Computed values

Compound & System & Functional & Remark & Result \\
\hline
freestanding Hf$_{0.5}$Zr$_{0.5}$O$_2$ membrane with (100) faces and 8 cation layers, derived from the tetragonal P42/nmc polymorph & indexed on a 3.6 × 3.6 × 5.2 Å cell, Hf and Zr in alternate planes, with 1 × (O replaced by NH) on each face per 37 Å² cell & r2SCAN+rVV10 & not checked against measurements; the film left that phase as it relaxed, and what it became depends on the search & cation interlayer relaxation Δd_1,2 vs. bulk (counted from the surface inward, top and bottom averaged) -32.7 %; cation interlayer relaxation Δd_2,3 vs. bulk (counted from the surface inward, top and bottom averaged) 36.8 %; cation interlayer relaxation Δd_3,4 vs. bulk (counted from the surface inward, top and bottom averaged) -25.9 %; cation interlayer relaxation Δd_4,5 vs. bulk (counted from the surface inward, top and bottom averaged) 31.4 % \\
a free-standing (100) film of 2 cation layers cut from polar orthorhombic (Pca21) HfO2 & polar axis c, bare & r2SCAN+rVV10 & this method missed its lab check; the film left that phase as it relaxed, and what it became depends on the search & cation interlayer relaxation Δd_1,2 vs. bulk (counted from the surface inward, top and bottom averaged) 3.7 % \\
unsupported 4-cation-layer (010) slab cleaved from ferroelectric o-ZrO$_2$ (Pca21) & polar axis c, with 2 × (O replaced by 2 F) on each face per 27 Å² cell & r2SCAN+rVV10 & not checked against measurements; it may have no barrier to the lower form; only metastable & cation interlayer relaxation Δd_1,2 vs. bulk (counted from the higher-E$_{vac}$ surface) 0.3 %; cation interlayer relaxation Δd_2,3 vs. bulk (counted from the higher-E$_{vac}$ surface) -0.8 %; cation interlayer relaxation Δd_3,4 vs. bulk (counted from the higher-E$_{vac}$ surface) 8.3 % \\